Simulation summary

Formula, Space group, Case, Functional, Result
NbMoN2, P63/mmc, +1.5% biaxial strain in the (0001) plane, RPBE, theoretical energy band gap 0.00 eV
CuInW2O8, P2, -, MACE-MPA-0 (machine-learned potential), wavenumber of the lowest-lying optical phonon at the Brillouin zone centre (negative if imaginary) 81.73 1/cm
tetragonal NaNbO3, P4/mbm, "+1% biaxial strain in the (100) plane, other dimensions held", PBEsol, conduction-band effective mass 0.40 mₑ
MnFe2Pt4Ni5, Pmmm, +1% uniaxial strain along [100], PBEsol, first-shell Mn bond distance (max.) 2.605 Å; avg. transverse strain εT -0.350 %